DFT results

Pd<sub>4</sub>Cu<sub>3</sub>Al (space group I4/mmm); r²SCAN; V<sub>zz</sub>(Pd): 2.57 ×10²¹ V/m²; EFG asymmetry parameter η at the Pd site: 0.72; absolute value of eQV_zz/h at the palladium nucleus: 41.1 MHz; highest Pd NQR frequency: 11.4 MHz; V<sub>zz</sub>(Al): 0.04 ×10²¹ V/m²; EFG asymmetry parameter η at the Al site: 0.00
Rb4GeTcS6 (space group P1); r2SCAN+rVV10; energy above the convex hull: 61 meV per atom; atomization energy per atom: 3.77 eV atom⁻¹; density: 3.25 g/cc
RbRa<sub>2</sub>IO<sub>6</sub> (space group R-3); r2SCAN shifted to the HSE06 gap; static refractive index n(0): 1.83; clamped-ion dielectric permittivity ε(∞): 3.34; n at 589 nm: 1.85; long-wavelength Δn: 0.006; optical anisotropy Δn (589 nm): 0.007; Abbe number: 49
LaNi<sub>2</sub>Al<sub>9</sub> (space group I4<sub>1</sub>/amd); r²SCAN; closest Ni–Al contact distance: 2.52 Å; closest La–Al contact distance: 3.31 Å
C12H32CuLi2O18 (space group P1); r2SCAN+rVV10 shifted to the HSE06 gap; direct absorption onset at α = 1 μm⁻¹: 4.94 eV; calculated E<sub>onset</sub> − E<sub>g</sub>: 0.96 eV; direct absorption onset at α = 10 μm⁻¹: 4.99 eV; direct-transition absorption coefficient α(589 nm): 0.00 per μm; ideal solar cell efficiency η (thickness L = 0.5 μm, direct absorption): 0.0 %
Cu4Ge3SiO12 (space group Pmm2); r2SCAN+rVV10 shifted to the HSE06 gap; static refractive index n(0): 1.84; clamped-ion dielectric permittivity ε(∞): 3.40; n at 589 nm: 1.88; long-wavelength Δn: 0.136; optical anisotropy Δn (589 nm): 0.154; Abbe number: 29
CaIrSn3 (space group I4mm); r²SCAN; mean Bader atomic volume of calcium: 16.1 Å^3; mean Bader atomic volume of iridium: 28.8 Å^3; mean Bader atomic volume of tin: 26.9 Å^3
RbBaAs<sub>3</sub> (space group C2/m); HSE; calculated smallest valence-to-conduction band separation at the same k-point: 1.00 eV; calculated band gap including spin-orbit coupling: 0.97 eV
Ag<sub>4</sub>AuSb (space group Pm); r²SCAN; ε<sub>1</sub> at 633 nm: -14; imaginary permittivity ε″ at 633 nm: 15
TlPr(SeO<sub>4</sub>)<sub>2</sub> (space group R-3); r²SCAN; effective mass of electrons: 1.30 m_e
CoFeSe4 (space group P21/c); r²SCAN; magnetic moment: 0.17 μ_B/atom
ErYO<sub>2</sub>(OH)<sub>2</sub> (space group Pm); r²SCAN; electron DOS effective mass: 0.49 m_e; effective conduction band density of states (300 K): 8.5e+18 cm⁻³; E<sub>CB2</sub> − E<sub>CB1</sub>: 0.48 eV; effective mass (holes): 1.6 m_e; valence band DOS mass: 2.4 m_e; effective DOS N<sub>v</sub> (T = 300 K): 9.4e+19 cm⁻³
TiSnTe<sub>6</sub> (space group C2/m); r2SCAN+rVV10; mean Bader atomic volume of titanium: 11.0 Å^3; mean Bader atomic volume of tin: 23.4 Å^3; mean Bader atomic volume of tellurium: 35.7 Å^3
LaYAu (space group P4/nmm); r²SCAN; N(E<sub>F</sub>) including spin-orbit coupling: 0.92 per eV per atom
Pd<sub>3</sub>Cd (space group I4/mmm); r²SCAN; unscreened Drude plasma energy: 4.88 eV; smallest principal Drude plasma energy ħω_p: 4.44 eV; −Re(ε)/Im(ε) at a wavelength of 633 nm: 0.40; solar absorptance at zero transmittance: 37 %; visible light transmittance of a 10 nm film: 26 %; spectral extent of optical hyperbolicity: 0.00 eV
Y<sub>2</sub>ScMg (space group Imm2); r²SCAN; C<sub>abs</sub>/V of a small sphere in water (400–700 nm): 22 μm²/μm³; C<sub>abs</sub>/V of a small sphere in water (700–1350 nm): 6.7 μm²/μm³
dizirconium silicide (space group P-62m); r²SCAN; ε″ (interband, 0.5 eV): 45; ε″ (interband, 0.75 eV): 22; ε″ (interband, 1 eV): 24; ε″ (interband, 1.25 eV): 34; ε″ (interband, 1.5 eV): 37; ε″ (interband, 2 eV): 24
YMg<sub>6</sub>Zn<sub>2</sub> (space group P4/mmm); r²SCAN; ε<sub>1</sub> at 633 nm: -21; imaginary permittivity ε″ at 633 nm: 23
Hf<sub>5</sub>Rh<sub>6</sub>In (space group Immm); r²SCAN; atomic volume: 17.1 A^3/atom
Pd<sub>3</sub>Pt<sub>12</sub>Cu (space group P4/mmm); r²SCAN; palladium 4d density of states at the Fermi energy per eV per palladium atom: 1.60; platinum 5d density of states at the Fermi energy per eV per platinum atom: 1.38; copper 3d density of states at the Fermi energy per eV per copper atom: 0.29
BiPd<sub>2</sub>Se<sub>3</sub> (space group P-3m1); r²SCAN; ε<sub>1</sub> at 633 nm: -5.7; imaginary permittivity ε″ at 633 nm: 20
Sc2Ni2Al (space group Immm); r²SCAN; atomic volume: 16.0 A^3/atom
Cs2YbIBrCl2 (space group I4mm); r2SCAN+rVV10; V<sub>zz</sub>(Yb): 2.55 ×10²¹ V/m²; EFG asymmetry parameter η at the Yb site: 0.00; V<sub>zz</sub>(I): 6.70 ×10²¹ V/m²; EFG asymmetry parameter η at the I site: 0.00; absolute value of eQV_zz/h at the iodine nucleus: 111 MHz; highest I NQR frequency: 33.4 MHz
Y2Ru3IrGe4 (space group P-4m2); r²SCAN; spectral reflectance R(λ) at 450 nm: 38 %; spectral reflectance R(λ) at 550 nm: 46 %; spectral reflectance R(λ) at 633 nm: 44 %; spectral reflectance R(λ) at 650 nm: 45 %